## Ta5Cu (space group Cmmm)
r2SCAN results
ε1 at 633 nm: -7.3
absorptive part ε2 of the complex permittivity for 633 nm light: 20

## GdPd2Ge2 (space group I4/mmm)
r2SCAN results
ε1 at 633 nm: -3.9
absorptive part ε2 of the complex permittivity for 633 nm light: 9.4

## BaCo2Ga3Al6 intermetallic (space group P6/mmm, no. 191)
r2SCAN results
ε1 at 633 nm: -0.46
absorptive part ε2 of the complex permittivity for 633 nm light: 29

## CaLa3N (calcium lanthanum nitride) (space group Pm-3m, no. 221)
r2SCAN+rVV10 results
ε1 at 633 nm: -10
absorptive part ε2 of the complex permittivity for 633 nm light: 15

## La2NiPd3Al4 (space group P-4m2)
r2SCAN results
ε1 at 633 nm: -8.1
absorptive part ε2 of the complex permittivity for 633 nm light: 12

## Ca5LaS6 (space group C2/m)
r2SCAN results
ε1 at 633 nm: 3.0
absorptive part ε2 of the complex permittivity for 633 nm light: 0.31

## Pd3PtGe2 (palladium platinum germanide) (space group Ibam, no. 72)
r2SCAN results
ε1 at 633 nm: -6.8
absorptive part ε2 of the complex permittivity for 633 nm light: 25

## ZrTe2 (space group P63mc)
r2SCAN+rVV10 results
ε1 at 633 nm: -0.52
absorptive part ε2 of the complex permittivity for 633 nm light: 7.6

## Hf3Ti4As4 (hafnium titanium arsenide) (space group Immm, no. 71)
r2SCAN results
ε1 at 633 nm: 3.9
absorptive part ε2 of the complex permittivity for 633 nm light: 20

## La5MgZn4 (space group P4/mmm)
r2SCAN results
ε1 at 633 nm: -5.3
absorptive part ε2 of the complex permittivity for 633 nm light: 22

## 1H-CaAlSi (space group P-6m2, no. 187)
r2SCAN results
ε1 at 633 nm: 6.5
absorptive part ε2 of the complex permittivity for 633 nm light: 7.5

## TaPt8 intermetallic (space group I4/mmm, no. 139)
r2SCAN results
ε1 at 633 nm: -6.4
absorptive part ε2 of the complex permittivity for 633 nm light: 26

## Zr2MnPd intermetallic (space group P4/mmm, no. 123)
r2SCAN results
ε1 at 633 nm: -4.9
absorptive part ε2 of the complex permittivity for 633 nm light: 20

## Ti3TaRh4 intermetallic (space group Pmma, no. 51)
r2SCAN results
ε1 at 633 nm: -1.1
absorptive part ε2 of the complex permittivity for 633 nm light: 22

## PrPt intermetallic (space group Cmcm, no. 63)
r2SCAN results
ε1 at 633 nm: 7.8
absorptive part ε2 of the complex permittivity for 633 nm light: 14

## Zr4Ru2Rh intermetallic (space group R-3m, no. 166)
r2SCAN results
ε1 at 633 nm: 0.88
absorptive part ε2 of the complex permittivity for 633 nm light: 20

## Ti4NiZn intermetallic (space group P4/mmm, no. 123)
r2SCAN results
ε1 at 633 nm: 0.90
absorptive part ε2 of the complex permittivity for 633 nm light: 27

## Sc5Ru4Al (space group P4/mmm)
r2SCAN results
ε1 at 633 nm: 6.4
absorptive part ε2 of the complex permittivity for 633 nm light: 13

## cubic perovskite barium germanate (space group Pm-3m, no. 221)
r2SCAN results
ε1 at 633 nm: 4.5
absorptive part ε2 of the complex permittivity for 633 nm light: 1.2

## BiAlSe2 (space group R-3m)
r2SCAN+rVV10 results
ε1 at 633 nm: 10
absorptive part ε2 of the complex permittivity for 633 nm light: 6.5

## Pt5GaBi intermetallic (space group P4/mmm, no. 123)
r2SCAN results
ε1 at 633 nm: -5.5
absorptive part ε2 of the complex permittivity for 633 nm light: 33

## Y2ScIr4Ga3 intermetallic (space group P-4m2, no. 115)
r2SCAN results
ε1 at 633 nm: 3.9
absorptive part ε2 of the complex permittivity for 633 nm light: 19

## BaMgSnSb2 (space group Cmc21)
r2SCAN+rVV10 results
ε1 at 633 nm: 9.7
absorptive part ε2 of the complex permittivity for 633 nm light: 17

## Hf2MoRu5B2 (hafnium molybdenum ruthenium boride) (space group P4/mbm, no. 127)
r2SCAN results
ε1 at 633 nm: 16
absorptive part ε2 of the complex permittivity for 633 nm light: 36